RPA@r2SCAN predicts that TaAu₂ [Immm, #71] has an E_form of -0.05 eV per atom.
MS0 gives Y₂SnC [P6₃/mmc, #194] a DOS within ~0.2 eV of E_F of 0.297 states/eV per atom.
LDA gives SnGe₁₂Pb₃ [Pm, #6] a DOS within ~0.4 eV of E_F of 0.080 states/eV per atom.
mBEEF gives LaCoGe [P4/nmm] (-1.5% biaxial strain in the (001) plane) a calculated bandgap energy of 0.00 eV.
PBEsol predicts that Ta₃W₂Ru₃ [Imm2, #44] has a DOS within ~0.2 eV of E_F of 0.977 states/eV per atom.
MS-PBEl predicts that PtCo₂PdNi₄ [Pmmm, #47] (+1% strain along [100], no Poisson relaxation) (remark: doubtful: the cells may be in different spin or electronic states, so their differences needn't come from the stated change) has a magnetization M of 0.96 Bohr magnetons per atom.
OFR2 predicts that Ba₂CaTaS₆ [C2/m, #12] has a DOS within ~0.2 eV of E_F of 0.867 states/eV per atom.
WC gives Pt₃Ga₂ [P-3m1, #164] a DOS within ~0.2 eV of E_F of 0.439 states/eV per atom.
PBEsol predicts that Fe3In2Si4 [Cmcm] (remark: without LO-TO splitting) has a highest-frequency Γ mode without LO–TO splitting of 441 1/cm.
MACE-MPA-0 (machine-learned potential) predicts that WMoIr₂Co₄ [Amm2, #38] has a V/N of 12.8 Å³/atom.
WC gives Pb₅CdSe₃S₃ [P4/mmm, #123] (remark: doubtful: the gap is so narrow that the bands may be crossed or inverted) a calculated bandgap energy of 0.12 eV.
PET-OMAD-S (machine-learned potential) gives Sr2Cu2SnGe3 [Amm2] an isotropic shear modulus μ (Hill approximation) of 32.69 GPa, a Young's modulus (Voigt–Reuss–Hill average) of 82.72 GPa, a Poisson's ratio (Voigt–Reuss–Hill average) of 0.265, a v_L (polycrystal) of 4.055 km/s, a transverse wave speed c_T in a polycrystalline solid of 2.292 km/s and a Debye characteristic temperature from elastic data of 273.7 K.
HSE06 gives Sr₂HfPtO₆ [C2/m, #12] (remark: doubtful) an effective mass of electrons of 0.47 mₑ.
M08-HX gives Sb₂Se₂Te [R3m, #160] a calculated E_g^dir of 2.295 eV.
r²SCAN predicts that La₃Ni₂Ge₂ [Immm, #71] has a lattice parameter along the a axis of 4.318 Å, a b of 4.356 Å, a c-axis length of 17.64 Å, a density of 6.798 g/cc and a mean nearest-neighbour distance of 2.679 Å.
AM05 predicts that Zr₄Pd₅In [P4/mmm, #123] (uniaxial strain ε = +2% along [110]) has a DOS within ~0.2 eV of E_F of 0.967 states/eV per atom.
r2SCAN+rVV10 predicts that WSn₃S₄Te₄ [P-6m2, #187] (keeping the WMo₃S₄Te₄ lattice) has a DOS within ~0.4 eV of E_F of 0.408 states/eV per atom.
r2SCAN+rVV10 gives Mo₄SeTe₇ [P3m1, #156] (biaxially strained by -1.2% in the (0001) plane) an energy relative to the unstrained structure of 3.932 meV/atom and an average in-plane stress (σ_xx + σ_yy)/2 (tensile > 0) of -2.017 GPa.
PBEsol predicts that cesium hexafluoroiodate(V) (CsIF₆) [R-3m, #166] has a median optical excitation energy of 7.902 eV.
MN15-L predicts that ScPd₂Sb [P6₃/mmc, #194] has a DOS within ~0.4 eV of E_F of 0.522 states/eV per atom.
MACE-MPA-0 (machine-learned potential) predicts that LaZr₂Si [Cmcm, #63] has a lowest zone-centre optic mode frequency (negative when imaginary) of 48.75 1/cm.
optB88-vdW predicts that PtAgB₂F₈ [P-3m1, #164] has a DOS within ~0.4 eV of E_F of 0.565 states/eV per atom.
r²SCAN predicts that SrAuAs [P-6m2, #187] (biaxially strained by +2.4% in the (0001) plane) has a V/N of 25.9 Å³/atom.
HSE06 predicts that WPdSi [Pnma] has a DOS within ~0.4 eV of E_F of 0.381 states/eV per atom.
r²SCAN predicts that Cu2HgSc2S5 [Cm] (remark: doubtful) has a hole conductivity effective mass (directional harmonic mean) of 1.913 mₑ.
PBEsol gives ZrTa6C7 [C2/m] an E_form of -0.72 eV per atom.
r²SCAN gives HfPd₄Sn₃ [R-3m, #166] a reflectivity R(λ = 589 nm) of 49.55 %, a refractive index at 589 nm of 3.550, an extinction coefficient at 589 nm of 2.728 and an extinction coefficient at 193 nm of 2.323.
PBEsol predicts that Fe₅Pt₆Mn [Cmmm, #65] has a magnetization M of 1.67 Bohr magnetons per atom.
r²SCAN gives MgTi₂Pt₉ [P4/mmm, #123] an E_form of -0.88 eV per atom.
PBEsol gives Ta₁₆AlGa [C2/m, #12] (at 7.5 gigapascals) a V/N of 16.8 Å³/atom.
PBEsol gives ZnIn₂GeO₆ [R3, #146] (uniaxial strain ε = -2.4% along [0001]) a calculated E_g^dir of 1.657 eV.
HSE06 predicts that Sr₂GeTe₄ [P2₁/m, #11] has a calculated E_g^dir of 1.079 eV.